First-principles data

Crystal; Symmetry; Case; Method; Remark; Result
Al₄CO₄; Cmc2₁; -; DD-r2SCANH; -; "calculated widest gap near the Fermi level 6.628 eV; calculated gap between filled and empty levels 6.628 eV"
titanium niobium germanide (TiNb₂Ge₂); P4/mbm; V(Nb)⁰, 30-atom cell, from the pure elements; DFT (LDA); doubtful: it includes the strain energy of another functional's geometry; defect formation energy 2.76 eV
ordered CdSe₀.₇₅Te₀.₂₅; R3m; (112̄0) surface, 8.7 Å film; DFT (PBEsol); -; surface energy 0.29 J/m2
cobalt nickel silicide (Co₂NiSi₃); -; film with its surfaces parallel to the (112̄0) planes, about 8 Å thick ({110} on the underlying cubic axes), with Pd for the outermost Co; HSE03+SOC; -; work function 4.84 eV
Mg2RuH4; Cmcm; -; revPBE0; -; "calculated widest gap near the Fermi level 2.369 eV; calculated gap between filled and empty levels 2.369 eV"
Sr-Ag-Zn compound SrAg₉Zn₃; C2/m; Oᵢ⁰, 26-atom cell; DFT (r2SCAN); -; density of states within about 0.4 eV of the Fermi level 0.295 states/eV per atom
Ag-Cu compound Ag₄Cu; Pmmm; -; r2SCAN+SOC; doubtful: it includes the strain energy of another functional's geometry; energy of formation 0.07 eV/atom
WMo3ReS10; Cm; sheet, 2 layers; r2SCAN+D3(BJ)-ATM; -; work function 4.28 eV
V-W compound V₄W₅; C2/m; (001) surface, 19.5 Å film; hybrid DFT (HSE06); doubtful: it includes the strain energy of another functional's geometry; surface energy 3.85 J/m2
Sn₃Si₄Ge₇; R3; Sb(Ge) (site 2 of 3), 1 in 14; rev-vdW-DF2; -; calculated gap between filled and empty levels 0.000 eV
BaRh2Sn; P63/mmc; (10-10) surface, 7.9 Å film; DFT (r2SCAN); -; surface energy 1.29 J/m2
copper manganese bismuth selenide (CuMnBiSe₃); P2₁/m; -; DFT (LDA); not the ground state; largest spin moment on one atom 4.073 μB
Mg-Y-Co-Cu compound MgYCoCu₃; R3m; -; PBEsol+DMFT; -; calculated band gap 0.00 eV
HfTiTe4; P-3m1; -; HSE06+D3(BJ); -; density of states within about 0.4 eV of the Fermi level 0.275 states/eV per atom
ordered In₀.₇₅Ga₀.₂₅P₀.₅Sb₀.₅; Pm; Cd(In) (site 1 of 3), 1 in 12; DFT (r2SCAN); -; "lattice constant a 7.439 Å; lattice constant b 4.284 Å; lattice constant c 7.614 Å; mean distance from the doped site to its 4 nearest neighbours 2.675 Å; change in volume per atom -0.784 %"
Al3GaSi2O10; Cm; -; DFT (r2SCAN); -; "highest zone-centre vibration of the computed cell 985.5 cm⁻¹; energy of mixing from Al2SiO5 and Ga2SiO5 in the Cmcm structure 5.134 meV/atom"
lanthanum nickel antimonide (La₄Ni₃Sb₈); P4̄m2; -; r2SCAN+rVV10; -; density of states within about 0.4 eV of the Fermi level 0.581 states/eV per atom
scandium bismuth telluride (Sc₂BiTe); R3̄m; V(Te)⁰, 28-atom cell; DFT (PBEsol); -; density of states within about 0.4 eV of the Fermi level 0.572 states/eV per atom
Zr-Ir-Rh-Al compound Zr₃Ir₂RhAl₃; P6̄2m; -; MACE-MPA-0 (machine-learned potential); -; bulk modulus 159 GPa
Ti₅Si₂Bi; Fmmm; As(Si), 1 in 8; DFT (r2SCAN); -; density of states within about 0.4 eV of the Fermi level 0.913 states/eV per atom
rubidium thallium sulfide (RbTlS); P3m1; (112̄0) surface, 10.7 Å film; BLYP+D3; -; electron affinity 1.59 eV
calcium nitride (Ca₃N₂); C2/m; (100) surface, 12.1 Å film; DFT (PBEsol); -; electron affinity 2.07 eV
LiAl2Pt3Pd6; C2/m; -; hybrid DFT (HSE06); -; volume 14.5 Å³/atom
Hf3NbMo2N6; R3; -; v2-sregTM; -; density of states within about 0.4 eV of the Fermi level 0.282 states/eV per atom